Calculated properties

- AgZn2AlTe4 (I-42m): HSE06 calculated direct gap Eg^dir 2.08 eV
- Sr3LaO4 (No. 221), wavelength: 555, thickness: 200: PBEsol, from the optical spectrum conduction-electron plasma energy 3.78 eV